formula, space group, case, theory, remark, E_f [eV]
Lu₂O₂Se, "P6₃/mmc, hexagonal", "neutral Lu self-interstitial, pure-element reservoirs, 30-atom supercell", SevenNet-0 (machine-learned potential), -, 3.20
Ta₃WCo₈, "P3m1, trigonal", "neutral Ta monovacancy (next to 12 Co, 3 Ta and 1 W), pure-element reservoirs, 36-atom supercell", MACE-MPA-0 (machine-learned potential), -, 3.25
Pb₂SeTe, "C2/m, monoclinic", "neutral Se-on-Pb antisite defect (site 1 of 2), pure-element reservoirs, 36-atom supercell", revTPSS, doubtful: it includes the strain energy of another functional's geometry, 1.83
HfGe₂SiO₈, "C2/m, monoclinic", "neutral O monovacancy (next to 2 Ge and 1 Si), pure-element reservoirs, 24-atom supercell", HSE06 hybrid DFT, doubtful, 4.40
RbKSe₅, "Cm, monoclinic", "neutral Rb monovacancy, pure-element reservoirs, 28-atom supercell", vdW-DF-cx, doubtful: it includes the strain energy of another functional's geometry, 3.07
Ga₄BAs₄Sb, "R3m, rhombohedral", "neutral B monovacancy, pure-element reservoirs, 40-atom supercell", HSE06 hybrid DFT, doubtful: it includes the strain energy of another functional's geometry, 0.37
Ti10CuSb5, C2, "neutral Ti vacancy (6-fold site), 32-atom cell, from the pure elements", DFT (PBEsol), -, 1.72
InGa₃P₂Sb₂, "P4̄m2, tetragonal", "neutral P-on-In antisite defect, pure-element reservoirs, 32-atom supercell", r2SCAN meta-GGA, -, 2.80
LaRh₂Zn₃, "P6/mmm, hexagonal", "neutral La-on-Rh antisite defect, pure-element reservoirs, 36-atom supercell", BEEF-vdW, doubtful: it includes the strain energy of another functional's geometry, 2.97
SrAl₂P₂, "P6₃/mmc, hexagonal", "neutral Al self-interstitial, pure-element reservoirs, 40-atom supercell", PET-OMat-S (machine-learned potential), -, 1.66
InCrO₃, "R3̄, rhombohedral", "neutral H in an interstitial position, pure-element reservoirs, 40-atom supercell", DFT (PBEsol), -, 1.50
ZrVO₄, "P2/c, monoclinic", "neutral Zr-on-vanadium antisite defect, pure-element reservoirs, 24-atom supercell", HSE06 hybrid DFT, doubtful: it includes the strain energy of another functional's geometry, -2.17
LiZrRhSn, "F4̄3m, cubic", "neutral Rh monovacancy, pure-element reservoirs, 32-atom supercell", DFT (PBEsol), -, 3.73
HfSiC2, Pmc21, "neutral Si-on-Hf antisite, 32-atom cell, from the pure elements", optB88-vdW, doubtful: it includes the strain energy of another functional's geometry, 1.03
CsMg2Zn2As3, Pmmm, "neutral Mg vacancy, 32-atom cell, from the pure elements", HSE06 hybrid DFT, doubtful: it includes the strain energy of another functional's geometry, 3.34
BeCdHgS3, P3m1, "neutral Hg vacancy, 24-atom cell, from the pure elements", DFT (PBEsol), doubtful, 1.94